DFT results

| compound | case | theory | remark | core-level Al 2p3/2 binding energy (from the vacuum level of the adsorbate-free surface, calibrated to one measured line) [eV] |
|---|---|---|---|---|
| hydroxylated α-Al2O3(0001), with 15.3 bridging OH per nm² | Al atom (in C4H10AlO4; bonded to O and C, and to 3 O of the surface) of the adsorbed product of the step O-AlMe(OiPr)* + O3 → O-AlMe(OCMe2-OOOH)* (earlier: AlMe2(OiPr) monomer binds at O-H and loses Me as CH4), coverage 0.73 per nm² | HSE06 ΔSCF on r2SCAN+rVV10 geometries | its lab check passed, but had no case like this; its calibration, in a metal, may not carry over; the product may have lower forms | 77.57 |